crystal	space group	theory	result	expt.
Cu₆FeSbO₈	C2/m	r²SCAN+U	magnetic moment 0.00 μB per atom	-
hexagonal Bi₂Ge₂Te₅	-	vdW-DF3-opt2	density 7.13 g/cm³; energy above competing phases 8 meV/atom	density 7.17 g/cm³ (trigonal, 293 K, calculated from lattice parameters)
MnRuO₃(SO₄)	P1̄	r²SCAN+U+rVV10	magnetic moment 0.00 μB per atom	-
Mo2O3	Pbcn	r²SCAN+U	magnetic moment 0.00 μB per atom	-